Simulation summary

Within DFT (r2SCAN), scandium solute at the Σ5 (210)[001] coincidence-site-lattice symmetric tilt boundary in bcc molybdenum (lowest-energy site, one solute atom per 0.89 nm²) is found to have a shortest Sc-Mo distance from the solute of 2.84 angstrom, a q_Bader of the Sc solute of 1.47 e and a scandium solute atomic volume from Voronoi analysis of 19.2 Å3.